Relaxed structures from a DFT study of Si on Hf's site next to interstitial O in HfZrO4 (Pc); polar orthorhombic phase, Hf and Zr in alternate (001) planes

They can include metastable forms, forms that only their symmetry keeps from distorting, and reference structures, such as a clean host or a free molecule. Many lattices were held, and may come from another functional. Learned potentials proposed many of the starting structures, and made any amorphous part.

A supercell with the defect (23 Hf, 97 O, 1 Si and 24 Zr atoms, charge -1, net moment 1 μB), relaxed in HSE06:
145
Lattice="-5.2731 -10.1022 5.0861 -5.25 5.0511 -10.1482 5.2808 -5.0511 -10.1641" pbc="T T T"
Zr -0.134 -1.206 -17.741
O -0.874 -4.232 -16.797
O -2.24 -5.65 -16.554
O -1.392 0.222 -16.489
O -3.286 -2.855 -15.89
O -0.575 -2.002 -15.771
Hf 0.306 -3.816 -15.189
Hf -2.406 -1.171 -15.216
Si -2.309 -6.471 -15.008
O -3.667 -5.412 -14.213
O -1.191 -5.02 -14.172
O -3.823 -0.201 -13.963
O -1.206 0.208 -13.943
O -1.954 -7.221 -13.477
O -4.526 -2.955 -13.41
O -1.92 -2.212 -13.412
O -4.577 -7.98 -13.331
O 0.7 -2.905 -13.332
Zr -2.762 -3.962 -12.838
Zr -2.769 -8.937 -12.667
Zr -5.398 -6.265 -12.686
Zr -0.107 -6.23 -12.735
Zr 2.522 -3.884 -12.652
Zr -0.175 -1.18 -12.679
Zr -2.794 1.188 -12.683
O -4.013 -5.23 -11.5
O -1.386 -4.863 -11.519
O -3.999 -10.267 -11.408
O -1.389 -9.924 -11.416
O 1.226 -5.25 -11.416
O 3.859 -4.892 -11.39
O -4.055 -0.187 -11.408
O -1.455 0.178 -11.396
O -3.346 -7.901 -10.863
O -0.728 -7.255 -10.944
O -5.971 -7.237 -10.856
O -3.34 -2.878 -10.872
O 1.93 -2.868 -10.868
O -5.988 -2.222 -10.943
O -3.371 2.231 -10.904
O -0.715 -2.182 -10.849
Hf -5.086 -8.935 -10.151
Hf 0.215 -8.917 -10.167
Hf -2.432 -6.213 -10.193
Hf 0.191 -3.865 -10.181
Hf -2.44 -11.252 -10.149
Hf 2.832 -6.262 -10.11
Hf -5.064 -3.844 -10.149
Hf -2.474 -1.204 -10.143
Hf -5.081 1.15 -10.121
O -1.19 -4.865 -8.954
O -3.845 -10.289 -8.881
O -1.219 -9.89 -8.903
O -3.824 -5.211 -8.933
O 1.45 -5.197 -8.906
O -6.448 -4.884 -8.878
O 4.1 -4.873 -8.887
O -3.827 -0.153 -8.886
O -6.488 0.102 -8.94
O -1.184 0.173 -8.879
O 0.749 -7.839 -8.461
O -1.959 -12.293 -8.372
O -4.58 -7.914 -8.36
O -1.932 -7.215 -8.385
O 0.711 -2.855 -8.371
O -7.149 -2.279 -8.433
O -4.518 2.211 -8.379
O -7.204 -7.225 -8.334
O 3.358 -7.22 -8.307
O -4.579 -2.825 -8.304
O -1.926 -2.166 -8.329
Zr -0.151 -6.219 -7.665
Zr -0.211 -11.276 -7.631
Zr -2.815 -8.902 -7.615
Zr -5.426 -6.237 -7.615
Zr 2.485 -3.873 -7.617
Zr -8.031 -3.848 -7.585
Zr -2.823 -3.833 -7.62
Zr -0.137 -1.181 -7.61
Zr -2.778 1.146 -7.615
Zr 2.43 -8.976 -7.528
Zr -5.568 -1.137 -7.462
O 0.782 -9.896 -6.614
O -4.048 -5.233 -6.358
O 1.219 -5.237 -6.352
O -1.414 -4.855 -6.375
O -4.136 -10.27 -6.317
O -1.614 -9.958 -6.318
O -9.305 -5.14 -6.288
O -6.672 -4.843 -6.308
O -3.94 -0.26 -6.292
O -1.363 0.205 -6.319
O -0.735 -7.247 -5.867
O -0.719 -12.294 -5.798
O -3.389 -7.878 -5.816
O -6.005 -7.241 -5.799
O -3.35 -2.885 -5.756
O 1.913 -2.856 -5.802
O -0.718 -2.203 -5.811
O -3.315 2.203 -5.813
O -8.532 -2.716 -5.561
O -6.008 -2.149 -5.565
Hf -5.11 -8.913 -5.061
Hf 0.106 -8.892 -5.078
Hf -2.455 -6.213 -5.115
Hf 0.184 -3.881 -5.091
Hf -2.423 -1.18 -5.076
Hf 0.204 -13.921 -5.021
Hf -2.494 -11.291 -5.049
Hf -7.722 -6.228 -5.045
Hf -5.073 -3.893 -5.044
O -3.82 -10.263 -3.794
O -1.166 -9.961 -3.809
O -9.075 -5.235 -3.776
O -3.822 -5.242 -3.832
O -6.454 -4.884 -3.789
O -1.191 -4.894 -3.845
O -3.79 -0.167 -3.785
O -1.169 0.167 -3.789
O -1.929 -12.292 -3.261
O -4.55 -7.921 -3.265
O -7.175 -7.255 -3.272
O -1.897 -7.27 -3.346
O 0.69 -2.868 -3.291
O -1.916 -2.181 -3.261
O -4.564 -2.896 -3.238
Zr -0.147 -6.26 -2.553
Zr -2.773 -8.913 -2.515
Zr -5.417 -6.252 -2.516
Zr -2.772 -3.873 -2.546
Zr -0.147 -1.187 -2.492
O -1.404 -9.925 -1.253
O -4.037 -5.229 -1.287
O -1.408 -4.889 -1.299
O -4.034 -10.295 -1.235
O -3.368 -7.912 -0.736
O -5.971 -7.23 -0.68
O -3.337 -2.865 -0.742
O -0.723 -2.21 -0.707
Hf -2.454 -11.276 0.013
Hf -5.076 -8.924 0.034
Hf -2.458 -6.221 -0.01
O -3.857 -5.263 1.212
O -3.815 -10.268 1.295
O -4.556 -7.923 1.864
